Within rev-vdW-DF2, cobalt dibromide (CoBr2) (space group C2/m, no. 12) is found to have a density of 5.173 g/cm³, a mean distance to the nearest neighbour of 2.544 Å, a lattice constant a of 6.421 Å, a lattice constant b of 3.691 Å, a lattice constant c of 5.926 Å and a β of the conventional cell of 90.27 °. Experimentally, CoBr2 (hexagonal, P-3m1) has a density of 4.91 g/cm³ (298 K).